1. polar orthorhombic (Pca21) HfO2 with Ba on 6.25% of the cation sites and compensating vacancies on 3.12% of the O sites, (111) film at 0% biaxial strain, one quasi-random Hf30Ba2O62 cell: r²SCAN+rVV10 average QTAIM atomic charge of Ba 1.53 e, average QTAIM atomic charge of Hf 2.72 e, average QTAIM atomic charge of O -1.36 e